Computed values

Crystal; Space group; Case; Method; Remark; γ_surf [J m-2]
Zr4AsN2S; P-6m2; (11-20)-oriented surface, slab thickness = 5.1 Å; r2SCAN; -; 1.65
BaY2O2; I4/mmm; (100) surface, 7.9 Å film; SevenNet-0 (machine-learned potential); -; 0.41
Cd4S3Se; C2/m; (010) surface, 3.9 Å film; r2SCAN; -; 0.50
zirconium niobium nickel phosphide ZrNbNiP; P21/m; (0 1 0)-oriented surface, slab thickness = 3.6 Å; HISS; doubtful: it includes the strain energy of another functional's geometry; 2.44
Ir-Rh compound IrRh4; I4/m; (1 1 0)-oriented surface, slab thickness = 8.5 Å; PBEsol; -; 3.03
Ba-Ir-Ni-Zn compound Ba2IrNiZn6; R-3m; (11-20)-oriented surface, slab thickness = 13.2 Å; r2SCAN+rVV10; doubtful: it includes the strain energy of another functional's geometry; 1.15
TaSi2C3; Cmc21; (110) surface, 14.8 Å film; PBEsol; -; 2.51
ZnCd2SeTe2; Cmc21; (0 1 0)-oriented surface, slab thickness = 3.8 Å; r2SCAN+SOC; doubtful: it includes the strain energy of another functional's geometry; 0.24